dissociation of adsorbed Al(CH3)2Cl into adsorbed Al(CH3)2 and Cl on the F-covered, Al-terminated RuAl(100) surface (13.0 F nm⁻²), A = 1.07 nm² / rev-vdW-DF2 (remark: the layer rearranges into a higher form than its reference, and a lower one may exist) / transition-state Al–Cl bond length for the bond being broken 3.48 angstrom / ν_imag of the transition state (magnitude, slab frozen) 63 cm⁻¹ / net Bader charge of the adsorbate at the transition state 0.15 e / ZPE correction to the forward barrier 0.00 eV